DFT results

[r²SCAN] orthorhombic NiRhIr [Imm2, No. 44]: average Bader volume of Ni = 9.9 Å^3, average Bader volume of Rh = 13.4 Å^3, average Bader volume of Ir = 15.3 Å^3
[r²SCAN] PdIrSbO6 [P-31c]: volume = 12 Å^3/atom
[r²SCAN] orthorhombic La3Pd3Cu2 [Cmcm, No. 63]: interband ε_2 at 3 eV = 13, interband ε_2 at 5 eV = 6.7
[r2SCAN + SOC] monoclinic CuScAs2O7 [C2, No. 5]: E_g (r2SCAN+SOC) = 0.56 eV
[r2SCAN+U] monoclinic SrNi2F8 [C2, No. 5]: mean combined spin moment of each Ni atom and the polarization it induces = 1 μ_B
[r²SCAN] tetragonal Sc4Pt3Al16 [P4/mmm, No. 123]: Fermi-level density of states g(E_F) in the presence of SOC = 0.20 per eV per atom, SOC-corrected cohesive energy = 4.53 eV per atom
[r²SCAN] monoclinic Pt2AgAu [C2/m, No. 12]: interband ε_2 at 0.5 eV = 64, interband ε_2 at 0.75 eV = 40, interband ε_2 at 1 eV = 29, interband ε_2 at 1.25 eV = 22, interband ε_2 at 1.5 eV = 18, interband ε_2 at 2 eV = 14
[r2SCAN+rVV10] CsSmTiS4 [P21/m]: m_e* along b = 1.0 m0, electron m* at 18° relative to the a axis = 5.3 m0, electron effective mass m_e* at 18° from the (001) normal = 6.3 m0
[r2SCAN+rVV10] TlIn2Ga3I6 [C2/m]: E_above_hull = 109 meV/atom, E_coh per atom = 2.52 eV per atom, theoretical density = 5.17 g/cm3, spin-orbit-corrected formation energy per atom = -0.378 eV per atom
[r2SCAN+U] monoclinic Ba2CoF6 [C2/m, No. 12]: Co–F nearest-neighbor distance = 2.01 Å, Ba–F nearest-neighbor distance = 2.61 Å
[r²SCAN] Nb4VMo [P-3m1]: ρλ product along the least favorable axis = 6.93 ×10⁻¹⁶ Ω m², current spin polarization = 1 %
[r²SCAN] monoclinic Mg10TiSnO8(BO3)4 [C2/m, No. 12]: conduction-band density-of-states effective mass = 16 m0, conduction band effective density of states N_c at 300 K = 1.6e+21 cm^-3, splitting between the lowest and second-lowest conduction bands = 0.01 eV, effective mass of holes = 8.3 m0, valence-band density-of-states effective mass = 9.6 m0, effective DOS N_v (T = 300 K) = 7.4e+20 cm^-3
[r2SCAN+rVV10] rhombohedral La4P3 [R-3m, No. 166]: net magnetic moment μ = 0.1 μB per atom
[r²SCAN] cubic TiTaMn4 [F-43m, No. 216]: average net Bader charge per Ti atom = 1.32 e, average net Bader charge per Ta atom = 0.58 e, average net Bader charge per Mn atom = -0.48 e
[r2SCAN+rVV10] orthorhombic Rb2CoS2 [Ibam, No. 72]: B/G ratio = 2.94, longitudinal sound velocity = 3.45 km/s, shear-wave speed c_s = 1.67 km/s, average acoustic velocity = 1.87 km/s, Debye characteristic temperature = 185 K, minimum lattice thermal conductivity κ_min = 0.41 W m⁻¹ K⁻¹
[r²SCAN] rhombohedral Na4In3RuO8 [R-3m, No. 166]: magnitude of e²qQ/h at the Ru site = 197 MHz, highest Ru NQR frequency = 59.2 MHz
[r²SCAN] trigonal Ce2AgO2S2 [P-3m1, No. 164]: volume = 22 Å^3/atom
[r²SCAN] triclinic Sc13Co2 [P-1, No. 2]: net magnetic moment μ = 0.0 μB per atom
[r2SCAN+rVV10] Ag3ThI2Cl6 [C2/m]: ΔH_f = -1.3 eV per atom
[r2SCAN+U+rVV10] triclinic NaLi2TiBr6 [P1, No. 1]: μ_Ti = 0.89 μ_B
[r2SCAN shifted to the HSE06 gap] orthorhombic EuB5O7F3 [Cmc21, No. 36]: long-wavelength limit of the optical refractive index n_∞ = 1.53, high-frequency dielectric constant = 2.33, refractive index at 589 nm = 1.54, birefringence in the long-wavelength limit = 0.057, optical birefringence at 589 nm = 0.059, Abbe number V_d = 71
[r²SCAN] rhombohedral Zr2Mo3Mn [R-3m, No. 166]: EFG tensor eigenvalue V_zz for Zr = -2.71 ×10²¹ V/m², Zr-site field-gradient asymmetry parameter = 0.00, magnitude of e²qQ/h at the Zr site = 11.5 MHz, highest Zr NQR frequency = 3.46 MHz, EFG tensor eigenvalue V_zz for Mo = -3.72 ×10²¹ V/m², Mo-site field-gradient asymmetry parameter = 0.62
[r²SCAN] tetragonal Ta2Rh9Cu [P4/mmm, No. 123]: width of the hyperbolic region = 0.00 eV, mean interband ε″ (800–2500 nm) = 62
[r²SCAN] ScZrPt2 [Amm2]: ħω_p (intraband, unscreened) = 4.10 eV, minimum unscreened ħω_p over polarizations = 3.59 eV, lowest plasmon energy = 12.88 eV, solar absorptance α_s (opaque) = 42 %, daylight transmittance of a 10 nm film = 27 %, width of the hyperbolic region = 0.00 eV